threefold-coordinated Si atom (Si_2O≡Si•) near the interface of Al-doped HfO₂/SiO₂ on Si(001), 0.4 Å into the Si from interface 4, the lower (001) face of Si against SiO2, total charge 0, reaction: Si• + H2 → Si-H + H / RPBE + transition-state theory with a kT/h prefactor (remark: one path at one site in one model; the released atom ends up bonded, not free; an end point may not be fully relaxed; more than one step, with one saddle converged; the same calculation in HSE06 missed its lab check) / base-10 logarithm of the reverse rate constant (s⁻¹) including zero-point energy at 125 °C: 3.6 / base-10 logarithm of the reverse rate constant (s⁻¹) including zero-point energy at 400 °C: 7.7
silicon, Au–Li complex (Au(Si)–Liᵢ), charge -1, spin 1/2, about C1 symmetry, nucleus: Si with 4 Si at 2.36 to 2.37 Å, 5.85 Å from the atom with the most spin / DD-PBE0 on HSE06 geometries (remark: the isotropic part lacks core polarization) / A_iso(²⁹Si): -22.1 MHz / ²⁹Si anisotropic HFCC A_aniso (A∥ = A_iso + 2A_aniso): -3.71 MHz
indium phosphide, P–P complex (P(In)–P(In)), charge 0, C1 symmetry, local vibrational mode: the 6th highest of 15 found about its light atoms, mostly of atoms other than the defect's P and P, in a phonon gap / DFT-r2SCAN (remark: further local modes may be missing) / fractional contribution to the mode's kinetic energy from one P neighbor 2.29 Å from the defect P (top contributor of 2 such neighbors): 0.44 / squared amplitude of the mode's normalized mass-weighted eigenvector on one P atom 2.27 Å from the defect's P: 0.09 / squared amplitude of the mode's normalized mass-weighted eigenvector on one P atom 2.22 Å from the defect's P: 0.08 / squared amplitude of the mode's normalized mass-weighted eigenvector on one P atom 2.19 Å from the defect's P: 0.04 / fraction of the mode's kinetic energy on a P atom 2.29 Å from the defect P (smaller fraction of 2 such atoms): 0.04 / squared mass-weighted eigenvector weight on the defect's P having the shorter P-P nearest-neighbor distance: 0.03
oxygen vacancy near the a-HfO₂/a-Al₂O₃ interface, 4.1 Å deep in the a-Al₂O₃ layer measured from interface 1, bonded to 3 Al / HISS (remark: one site in one model; a nearby site is lower; a lower state of another sort isn't counted; a lower structure may be missing; the same calculation in HSE06 missed its lab check) / thermodynamic charge-state transition energy (+2/0) measured from the valence band top of amorphous HfO₂: 4.64 eV
P21/c Hf₀.₇₅Zr₀.₂₅O₂ with 6.25% of the cations replaced by Ca, charge-balanced by O vacancies at 3.12% site concentration, zero stress, one Hf₂₃Zr₇Ca₂O₆₂ special quasirandom structure (SQS) / DFT (LDA) (remark: not checked against measurements) / average high-frequency dielectric constant ε∞: 4.92
the reaction CH3C(CH3)OH* → CH3C(CH3)O* + H* on Pt(111) / r²SCAN+rVV10//rev-vdW-DF2 (remark: the same calculation in rev-vdW-DF2 missed its lab check) / transition-state energy relative to the adsorbed reactant: 0.74 eV
gaseous Ni(CO)3(py)⁻, doublet, in loosely held pieces, anion of: tricarbonyl(pyridine)nickel / ωB97X-D3(BJ) / shortest nickel–carbon distance: 1.773 Å / interatomic distance d(Ni-N): 6.433 Å
Mg at the Ir/TiN coincidence phase boundary with (111) planes facing each other and Ti-terminated TiN, most stable site, solute coverage 1 atom per 1.02 nm², 16:13 coincidence cell, 13.9° rotation, TiN strained 0.8% and 0.8% / DFT-r2SCAN (remark: an idealized interface, with no sites tried inside the TiN) / distance from the Mg solute to the nearest Ir atom: 2.71 Å / Bader charge of solute Mg: 1.64 e / atomic magnetic moment of the Mg solute, Hirshfeld partitioning: 0.00 μB / Voronoi cell volume of the Mg solute: 14.7 Å^3
Al(CH3CH(CH2)CH3)2(CH3O) adsorbed on Al-terminated D023-ZrAl3(110) / detailed balance with unit sticking on rev-vdW-DF2 (remark: this method missed its lab check on binding energies; some starts fell apart, so it may be short-lived) / log₁₀ of the desorption rate coefficient in s⁻¹ at 200 °C: -3.3 / log₁₀ of the desorption rate coefficient in s⁻¹ at 300 °C: 0.7 / log₁₀ of the desorption rate coefficient in s⁻¹ at 400 °C: 3.5
amorphous mixed oxide of indium, gallium and zinc in the atomic proportions 2:1:3, Ga atom (bonded to 4 O; 3.29 Å from the defect) at an O vacancy (charge +2; the missing O was bonded to 1 Ga and 2 Zn; nearest metals Zn at 2.0 Å, Ga at 2.4 Å, Zn at 2.7 Å, Zn at 2.8 Å and Ga at 3.3 Å) / DFT-r2SCAN (remark: not checked against measurements; a learned potential made the glass; includes a lasting rearrangement of the glass; without the cell's charged background, about 0.2 eV higher per unit of positive charge; with the core hole its sign may differ) / initial-state Ga 1s binding energy relative to the average for gallium in the defect-free film: 0.31 eV / initial-state Ga 1s core-level binding energy shift relative to the same atom in the defect-free structure: 0.47 eV
noncrystalline Ta₂O₅ surface with 4.7 OH per 100 Å², etch step *Ta + *OH + HI(g) → *Ta-I + H2O(g) (HI turning OH into H2O), Ta site with six starting O neighbours at 1.86, 1.90, 1.93, 1.97, 2.16, 2.17 Å, cell area 1.27 nm² / rev-vdW-DF2//r²SCAN+rVV10 (remark: not checked against measurements; a better way to the gas may need less; one patch of a glass that a learned potential made; the surface is metastable, as it has a lower form) / desorption energy E_des of the volatile product: 0.21 eV
(110) face of bare tantalum, ordered monolayer of the phosphonic acid C8H19O3P (R-PO(OH)2 → RPO3* + H2, R = octyl), 1-molecule cell, 4.35 molecules/nm² / BEEF-vdW on rev-vdW-DF2 geometries (remark: not checked against measurements) / average reaction energy per adsorbate (uncoated surface and gas as reference, negative = favourable): -4.09 eV / work function Φ of the uncoated substrate: 5.01 eV
Si–O bond-breaking reaction of the HF₂⁻ anion with the gallium silicate cluster SiF₃-OGa(OH)₂(H₂O) in water, 3 additional explicit H₂O, etchant at 1 mol L⁻¹, associative reaction path / ωB97M-V/SMD//B3LYP-D4 (remark: this method missed its lab check; the metal has fewer neighbors than in many solids, so may react far more easily than its film; the metal may hold too few waters; forms with a further bridge, which can be much lower, were left out) / gas-phase electronic component of the free-energy barrier at 25 °C: -3.7 kJ mol⁻¹ / ΔΔG‡_solv (continuum model, 25 °C): 61.2 kJ mol⁻¹ / zero-point component ΔE_ZPE of the Gibbs activation energy at 25 °C: -5.2 kJ mol⁻¹ / thermal enthalpy contribution to the Gibbs free energy of activation at 25 °C: 2.1 kJ mol⁻¹ / entropic contribution (−TΔS‡) to the Gibbs free energy of activation at 25 °C: -5.4 kJ mol⁻¹
β-Si₃N₄(0001) with 6.0 surface NH₂ and 6.0 surface NH species per square nanometre, reaction N-H* + Mn(EtCp)2 → N-Mn(EtCp)* + EtCpH (first ligand exchange), 1.50 nm² surface cell / transition-state theory on rev-vdW-DF2//r²SCAN+rVV10 (remark: r2SCAN+rVV10 missed its lab check on barriers; a higher saddle may lie on the way; a spin crossing wasn't calculated) / log10[k(100 °C)/s⁻¹], starting from the adsorbed state: -15.2 / log10[k(200 °C)/s⁻¹], starting from the adsorbed state: -9.1 / log10[k(300 °C)/s⁻¹], starting from the adsorbed state: -5.1 / log10[k(400 °C)/s⁻¹], starting from the adsorbed state: -2.3
Br/Ru(10-10) with 2.2 Br atoms nm⁻² adsorbed on the originally clean surface, reaction HBr(g) → Br(surface) + 1/2 H2(g), 0.92 nm² surface cell / RPBE//r²SCAN+rVV10 (remark: r2SCAN+rVV10 missed its lab check; its electronic state is in doubt; r2SCAN+rVV10's magnetism here may be an artefact) / mean ΔE_rxn from zero up to this coverage: -1.58 eV
monoclinic hafnium oxide (P2₁/c), Lu–Ta complex (Lu(Hf)–Ta(Hf)), charge +1, spin 1/2, about C1 symmetry, nucleus: Hf with 7 O at 2.06 to 2.18 Å, 2.16 Å from the atom with the most spin / PBEsol on HSE06 geometries / site spin magnetisation (Voronoi-cell integration): -0.010 electrons